formula	case	theory	remark	result
bare NiAl(110)	ordered monolayer of the thiol C6HF5S (R-SH → RS* + ½ H2, R = pentafluorophenyl), 4.33 molecules per nm², 2 per cell	rev-vdW-DF2	this kind of calculation missed its lab check; such changes were mostly too negative	change in work function after coating (Δφ) 0.10 eV
diamond(111), with one H on each top C atom	ordered monolayer of the alkene C12H7F17 (C-H* + R-CH=CH2 → C-CH2CH2R*, R = 1H,1H,2H,2H-perfluorodecyl), 3.65 molecules per nm², 2 per cell	r2SCAN+rVV10 on rev-vdW-DF2 geometries	this kind of calculation missed its lab check; such changes were mostly too negative	work function change upon coating (vacuum level shift, no band bending) 1.25 eV
unmodified GaN (101̄0) surface	ordered monolayer of the phosphonic acid C6H7O3P (R-PO(OH)2 → RPO3H* + H*, R = phenyl, H* on a surface anion), coverage 3.04 molecules nm⁻², 1 per surface cell	rev-vdW-DF2	this kind of calculation missed its lab check; such changes were mostly too negative; protons moved, so the layer isn't quite the equation's product	work function change upon coating (vacuum level shift, no band bending) 0.28 eV
hydrogen-terminated silicon (110) surface with a single hydrogen atom on every outermost silicon atom	ordered monolayer of the alkene C14H28 (Si-H* + R-CH=CH2 → Si-CH2CH2R*, R = dodecyl), coverage 4.79 molecules nm⁻², 2 per surface cell	r2SCAN+rVV10 on rev-vdW-DF2 geometries	this kind of calculation missed its lab check; such changes were mostly too negative	work function change upon coating (vacuum level shift, no band bending) -0.73 eV
bare Ir(111) surface	ordered monolayer of the carboxylic acid C12H24O2 (R-COOH → RCOO* + ½ H2, R = undecyl), coverage 3.93 molecules nm⁻², 1 per surface cell	r2SCAN+rVV10 on rev-vdW-DF2 geometries	this kind of calculation missed its lab check; such changes were mostly too negative	change in work function after coating (Δφ) -1.89 eV
α-quartz SiO2(10-10) with 7.6 vicinal silanols per nm²	ordered monolayer of the silanetriol C10H7F17O3Si (O-H* + R-Si(OH)3 → O-Si(OH)2R* + H2O, R = 1H,1H,2H,2H-perfluorodecyl), 2.55 molecules per nm², 2 per cell	r2SCAN+rVV10 on rev-vdW-DF2 geometries	this kind of calculation missed its lab check; such changes were mostly too negative; the silanes aren't cross-linked	work function change upon coating (vacuum level shift, no band bending) 0.22 eV
bare ZnO(101̄0) in the wurtzite structure	ordered monolayer of the phosphonic acid C11H26NO3P (R-PO(OH)2 → RPO3H* + H*, R = 11-aminoundecyl, H* on a surface anion), coverage 2.98 molecules nm⁻², 1 per surface cell	rev-vdW-DF2	this kind of calculation missed its lab check; such changes were mostly too negative	work function change upon coating (vacuum level shift, no band bending) -1.38 eV
bare Rh(111) surface	ordered monolayer of the phosphonic acid C18H39O3P (R-PO(OH)2 → RPO3* + H2, R = octadecyl), coverage 3.22 molecules nm⁻², 1 per surface cell	optB88-vdW on rev-vdW-DF2 geometries	this kind of calculation missed its lab check; such changes were mostly too negative; noisy by about 0.05 eV	change in work function after coating (Δφ) -0.77 eV